Simulation summary

crystal; case; functional; remark; result
α-cristobalite SiO2(101) with 4.9 Q³ silanols/nm²; "surface O atom (bonded to H and Si, and to Hf of the adsorbate; level with the adsorbate-free surface's top heavy atom) beside the adsorbed product of the step Hf-O-H* + HfCl4 → Hf-O-HfCl3* + HCl (earlier: HfCl4 binds at O-H and loses Cl as HCl, then H2O replaces the grafted group's Cl with OH, releasing HCl (three times)), 0.61 nm⁻² coverage"; r²SCAN+rVV10; the product may have lower forms; "O-H bond distance 0.98 angstrom; O-Si bond distance 1.69 angstrom; surface–adsorbate O–Hf bond length 2.26 angstrom"
OH-terminated α-Al2O3(1-102) with terminal and bridging OH densities of 4.1 and 4.1 nm⁻², respectively; "surface O atom (bonded to H and 3 Al; donating an H bond to O; 1.3 Å below the surface's top heavy atom; one of 5 alike)"; r²SCAN+rVV10; -; "O-H bond distance 1.01 angstrom; minimum bond distance r_min(O–Al) 1.90 angstrom; O-Al bond length (max) 2.06 angstrom; H-bond distance between its own H and the accepting O atom 1.65 angstrom"
bare monoclinic HfO2(001); "O atom (bonded to H and C, and to Hf of the surface; donating an H bond to O) of intact adsorbed acetylacetone (enol), coverage 0.95 per nm²"; r²SCAN+rVV10; "the surface is metastable, as it has a lower form; at best metastable, as a reacted form is lower; a bond of the surface opens"; "O-H bond distance 0.98 angstrom; O-C bond distance 1.47 angstrom; distance from adsorbate O to the bonded surface Hf atom 2.31 angstrom; H-bond distance between its own H and the accepting O atom 1.73 angstrom; Δz above the uppermost heavy atom of the adsorbate-free surface 0.9 angstrom"
hydroxylated MgO(111) (13.1 bridging OH/nm²); "O atom (in HMgO; bonded to H and Mg) of the adsorbed product of the step O-Mg(C5H5)* + H2O → O-Mg(OH)* + CpH (earlier: MgCp2 binds at O-H and loses Cp as CpH), 1.09 nm⁻² coverage"; r²SCAN+rVV10; the product may have lower forms; "O-H bond distance 0.95 angstrom; O-Mg bond distance 1.84 angstrom; Δz above the uppermost heavy atom of the adsorbate-free surface 2.8 angstrom"
hydroxylated (0001) slab of wurtzite ZnO (bridging OH: 5.6 nm⁻²); "surface O atom (bonded to H and Zn, and to W of the adsorbate; 0.8 Å above the adsorbate-free surface's top heavy atom) beside the adsorbed product of the step O-H* + WF6 → O-WF5* + HF, 0.92 nm⁻² coverage"; r²SCAN+rVV10; "the slab has an unscreened polarization field; the product may have lower forms"; "O-H bond distance 0.96 angstrom; O-Zn bond distance 1.96 angstrom; surface–adsorbate O–W bond length 2.12 angstrom"
bare W(110); "O atom (in OH; bonded to H, and to 3 W of the surface; one of 2 alike) of reacted H2O2 (split into 2 × OH (on W)), coverage 0.88 per nm²"; r²SCAN+rVV10; other products may be lower; "O-H bond distance 0.96 angstrom; shortest O–W bond length to the surface 2.12 angstrom; longest O–W bond length to the surface 2.25 angstrom; Δz above the uppermost heavy atom of the adsorbate-free surface 1.4 angstrom"
OH-terminated amorphous InGaZnO4 (6.9 OH nm⁻²); "O atom (in Cl3HOTa; bonded to H and Ta) of the adsorbed product of the step O-TaCl4* + H2O → O-TaCl3(OH)* + HCl (earlier: TaCl5 binds at O-H and loses Cl as HCl), 0.86 nm⁻² coverage"; r²SCAN+rVV10; "one small patch, and a learned potential made the glass; the surface is metastable, as it has a lower form; the product may have lower forms"; "O-H bond distance 0.96 angstrom; O-Ta bond distance 1.89 angstrom; Δz above the uppermost heavy atom of the adsorbate-free surface 2.4 angstrom"
clean β-Si3N4(0001) surface; "O atom (in OH; bonded to H, and to Si of the surface; donating an H bond to N) of reacted acetic acid (split into C2H3O (on N and Si) and OH (on Si)), 0.67 nm⁻² coverage"; r²SCAN+rVV10; "the surface is metastable, as it has a lower form; other products may be lower"; "O-H bond distance 0.99 angstrom; distance from adsorbate O to the bonded surface Si atom 1.60 angstrom; H-bond distance between its own H and the accepting N atom 1.78 angstrom; Δz above the uppermost heavy atom of the adsorbate-free surface 1.1 angstrom"
Mo(110), with half a layer of O in threefold hollows (2×1); "O atom (bonded to H and C; donating an H bond to O) of intact adsorbed tBuCOOH, coverage 0.89 per nm²"; r²SCAN+rVV10; -; "O-H bond distance 1.04 angstrom; O-C bond distance 1.29 angstrom; H-bond distance between its own H and the accepting O atom 1.45 angstrom; Δz above the uppermost heavy atom of the adsorbate-free surface 2.3 angstrom"